HSE06@PBE gives Li2NbO6Ta in Amm2 a calculated band gap of 5.4 eV.
DFT-PBEsol predicts that B2 ClCs (+1.5% biaxial strain in (111), no Poisson relaxation) has an energy relative to the unstrained cell of 1.624 meV/atom and a mean in-plane stress, positive in tension of 0.583 GPa.